DFT results

Formula; Space group; System; Functional; Calculated energy band gap [eV]
monoclinic C22H18B2; P21/c, No. 14; at 8 GPa; TASK; 2.13
monoclinic GaAl2BN4; P2/m, No. 10; -; HSE06 hybrid DFT; 3.07